{"compound": "Ge₅Si₃", "space_group": "P3m1", "system": "under 2 GPa", "method": "DFT-PBE", "volume per atom [A^3/atom]": 21.9}